Calculated properties

[MS-PBEl] TaW4Mo(010) surface in P21/m, #11, thickness t = 8.9 Å (remark: doubtful: it includes the strain energy of another functional's geometry): surface energy = 3.32 J/m2
[PBEsol] Sc6As2S in C2/m, #12: formation energy = -1.15 eV/atom
[PBEsol] ordered LiBr0.5I0.5(010) surface in Cm, #8, thickness t = 8.6 Å: electron affinity = 2.15 eV
[BEEF-vdW] Hf2CoAu in P21/m, #11: calculated band gap = 0.00 eV